Calculations on dissociation of adsorbed AlHI2 into AlHI* and I* on Al-terminated θ-CuAl2(001) with r2SCAN+rVV10//rev-vdW-DF2 (remark: this method puts whole depositions too far uphill) yield a reaction energy at infinite separation of the adsorbed species of -0.04 eV.